formula; space group; functional; theoretical energy gap [eV]
Cd3MgSe4; R3m; HSE06; 1.8
Mg1 Mn1 Pt2; Cmmm; r2SCAN; 0.0